We ran r²SCAN on Si in place of Ru at the RuAl(110) / TiN(111) (N-terminated) coincidence interface (A = 1.64 nm² per solute, coincidence lattice of 13:21 surface meshes, azimuthal rotation 11.3°, TiN strained by 1.7% and -1.2%) (remark: not checked against measurements; an idealized interface, with no sites tried inside the TiN; the host has moments that may be an artifact; may not be fully relaxed) and found that its EFS^seg, bulk RuAl substitutional site to RuAl fracture surface (negative if bound) is -1.51 eV.